Computed values

According to SevenNet-0 (machine-learned potential), a neutral O vacancy in wurtzite MgO (P63mc) (36-atom cell, Mg-rich) has a defect formation enthalpy ΔH_f of 0.91 eV.
At the GGA-PBE level, a neutral F vacancy defect (Vac_F) in calcium fluoride (No. 139) (+1.5% biaxial (001) strain, 24-atom supercell, Ca-rich conditions) (remark: doubtful: it includes the strain energy of another functional's geometry) shows a defect formation enthalpy ΔH_f of 0.76 eV.
According to GGA-PBE, a neutral In vacancy defect (Vac_In) in zinc blende indium(III) phosphide (No. 216) (in the indium-rich limit, using a cell of 32 atoms) has a defect formation enthalpy ΔH_f of 4.28 eV.
At the vdW-DF-cx level, a neutral Ge vacancy defect (Vac_Ge) (site 3 of 3) in Ge3Si5 (No. 156) (in the germanium-rich limit, using a cell of 32 atoms) (remark: doubtful: it includes the strain energy of another functional's geometry) shows a defect formation enthalpy ΔH_f of 2.86 eV.